Calculated properties

With HSE06, we obtain for BaCeN2 (P6_3/mmc, no. 194) a V/N of 18.1 Å³/atom.
Calculations on Ga at the Fe position in a sheet of Fe2NiTe2 (1 out of 8) with MACE-MPA-0 (machine-learned potential) yield an energy of substitution of 0.04 eV.
Calculations on BaAg2GeSe3S (Cm) with SevenNet-l3i5 (machine-learned potential) yield a V/N of 27.0 Å³/atom.
Calculations on a 2D sheet of PbGeI4 (C2/m, no. 12) (4 monolayers) with HISS+SOC yield a calculated band gap of 2.51 eV.
Calculations on a 2D sheet of ordered Hf0.25Zr0.75Se2 (R-3m, no. 166) (number of layers: 1) with HSE06+D3 yield an electron affinity χ of 4.99 eV.
With r2SCAN+SOC, we obtain for a neutral Ba monovacancy (site 1 of 2) in Ba3AlSn2O9 (P-3m1, no. 164) (cell size N_atoms = 30) a density of states within about 0.4 eV of the Fermi energy of 0.746 states/eV per atom.
Calculations on CaY2Au2CuIn3 (Amm2, no. 38) with PBEsol yield a bulk modulus B of 82 GPa.
With r2SCAN, we obtain for Ir at the Al position in wurtzite aluminum nitride (P6_3mc, no. 186) (1 out of 24) a net spin magnetic moment per cell of 2 Bohr magnetons.
With r2SCAN, we obtain for Ti5Co4Al (P4/mmm) (remark: doubtful: it relaxed to a cell whose proportions differ from the given one's by over 8%) a bulk modulus B of 149 GPa.
With MACE-MPA-0 (machine-learned potential), we obtain for Co5Al5Ga (Imm2) a formation enthalpy of -0.51 eV per atom.
Calculations on I at the Te position (site 2 of 2) in Cu2CdSnSTe3 (Cm, no. 8) (1 out of 12) with r2SCAN yield an a-axis length of 8.592 Å, a unit-cell parameter b of 8.603 Å, a unit cell dimension c of 7.432 Å, a mean distance between the dopant and its 4 nearest neighbours of 2.889 Å and a ΔV_atom/V_atom of 1.139 %.
Calculations on In2TiF6(010) surface (C2/m, no. 12) (7.5-Å-thick slab) with r2SCAN yield an ionization potential (IP) of 6.60 eV.
Calculations on a neutral Pd-on-Ga antisite (4-fold site) in BaPtPd2Ga4 (R-3m) (32-atom cell, from the pure elements) with PBEsol (remark: doubtful) yield a defect formation energy of 0.49 eV.
With PBEsol, we obtain for Pd6AuSn12 (R-3, no. 148) (remark: doubtful) a density of states within about 0.4 eV of the Fermi energy of 0.476 states/eV per atom.
With optPBE-vdW, we obtain for Pt at the Pd position in L21 ScPd2In (1 out of 16) a density of states within about 0.4 eV of the Fermi energy of 0.550 states/eV per atom.
Calculations on Y2IrSi2 (C2/m) with PBEsol yield a density of states within about 0.4 eV of the Fermi energy of 0.594 states/eV per atom.
With LDA, we obtain for Zn at the Si position in chalcopyrite magnesium silicon arsenide (1 out of 10) (remark: doubtful: it includes the strain energy of another functional's geometry) an energy of substitution of 1.54 eV.
With HSE06, we obtain for MoCo2Al(110) surface (P4/mmm, no. 123) (5.7-Å-thick slab) (remark: doubtful: it includes the strain energy of another functional's geometry) a specific surface energy of 3.08 J m-2.
Calculations on a neutral Sb monovacancy (next to 4 Al) in GaAl4P2Sb3 (Imm2, no. 44) (cell size N_atoms = 30) with LDA (remark: doubtful) yield a net spin magnetic moment per cell of 0.112 Bohr magnetons and a maximum local spin moment of 0.014 Bohr magnetons.
Calculations on a neutral Cu vacancy (4-fold site) in CaCuO2 (Cmmm) (32-atom cell) with r2SCAN yield a density of states within about 0.4 eV of the Fermi energy of 0.267 states/eV per atom.
Calculations on Ni7LiCu4 (Pmm2, no. 25) with MACE-MPA-0 (machine-learned potential) yield an arithmetic mean of the Voigt and Reuss shear moduli of 63.01 GPa, an E_VRH of 165.1 GPa, a frequency of the highest optical mode at Γ in the computed cell of 431.3 cm-1, an energy of mixing ΔE_mix (reference states: Ni7Cu5 and Ni7Li5, both in space group Pmm2) of -8.902 meV atom⁻¹, a Voigt-Reuss-Hill Poisson ratio ν_VRH of 0.310 and a polycrystalline longitudinal sound velocity of 5.286 km/s.
With GAM, we obtain for the (100) surface of SnSi4C2Ge3 (Imm2) (7.0 Å film) (remark: doubtful: it includes the strain energy of another functional's geometry) a specific surface energy of 0.63 J m-2.
Calculations on Ta2Nb3Ru5 (P2/m) with r2SCAN+SOC yield a density of states within about 0.4 eV of the Fermi energy of 0.559 states/eV per atom.
With r2SCAN+D4, we obtain for Bi at the S position in ordered Cs1.5K0.5S (P-4m2, no. 115) (1 out of 8) an energy of substitution of 3.09 eV.
With MACE-MPA-0 (machine-learned potential), we obtain for a neutral Ti vacancy (next to 2 Ge, 8 Si and 4 Ti) in Ti3VGeSi7 (P2) (36-atom cell, from the pure elements) a defect formation energy of 3.24 eV.
With GW (G0W0@r2SCAN), we obtain for ordered Ga0.5Al0.5Sb(100) surface (Pmn2_1, no. 31) (4.3-Å-thick slab) a calculated minimum direct band gap of 2.731 eV.
Calculations on Na at the Ca position in CaLaN4 (C2, no. 5) (1 out of 4) with r2SCAN yield an a-axis length of 6.499 Å, a unit-cell parameter b of 4.074 Å, a unit cell dimension c of 6.531 Å, a mean distance between the dopant and its 10 nearest neighbours of 2.662 Å and a ΔV_atom/V_atom of 0.592 %.
Calculations on H4Hg2N2BrCl (Pmm2, no. 25) with HSE06+D3 (remark: doubtful: two programs disagree under rev-vdW-DF2) yield a mean separation ⟨d⟩ between chlorine and its 2 closest neighbors of 2.383 Å.
Calculations on HfCrFeAl (F-43m, no. 216) with MACE-MPA-0 (machine-learned potential) yield a frequency of the lowest Γ-point optical mode (negative values denote imaginary frequencies) of 175.0 cm-1.
Calculations on a (001) film of La2SnO (about 9 Å thick (on the ordered crystal's own axes), with Pr for the outermost La) with r2SCAN yield a total magnetic moment per atom of 0.54 μB per atom.
With r2SCAN, we obtain for Li at the Fe position in Co2FeSi (Fm-3m, no. 225) (1 out of 8) a density of states within about 0.4 eV of the Fermi energy of 0.186 states/eV per atom, a net spin magnetic moment per cell of 41 Bohr magnetons and a maximum local spin moment of 3.019 Bohr magnetons.
With PBEsol, we obtain for Sc2InN(001) surface (Cmcm, no. 63) (11.2-Å-thick slab) a specific surface energy of 1.14 J m-2.